r2SCAN+rVV10 run on bare GaAs(110), etch step (*As)2(*AsH)GaCl → the surface without it + GaCl(g) (GaCl leaving; once the site has reacted with 1 HCl), 1.35 nm² cell (remark: a structure isn't fully relaxed; it's only for a move to another site; the saddle may be that of another motion; charges from the smooth valence density) finished: net atomic charge of the reacting Ga in the TS from Bader analysis = 0.77 e
r2SCAN+rVV10 run on GaF3(01-12) at its fivefold site, ligand transfer F* + BCl3 → Cl* + BFCl2, which hands Cl to a top Ga atom (originally bonded to 5 F; already with 2 Cl in place of as many F), 2.01 nm² cell (remark: other bonds change too) finished: TS Bader partial charge on the reacting Ga atom = 2.01 e, TS Bader partial charge on the reacting F atom = -0.82 e, TS Bader partial charge on the reacting B atom = 2.17 e, TS Bader partial charge on the reacting Cl atom = -0.63 e
r2SCAN+rVV10 run on hydroxyl-covered β-Ga2O3(010) surface bearing 5.8 terminal and 5.8 bridging OH groups nm⁻², reaction OH* + H2O2 → OOH* + H2O (surface group's replacement), 1.37 nm² cell finished: QTAIM (Bader) charge of the reacting Ga atom at the transition state = 2.02 e, QTAIM (Bader) charge of the reacting H atom at the transition state = 0.62 e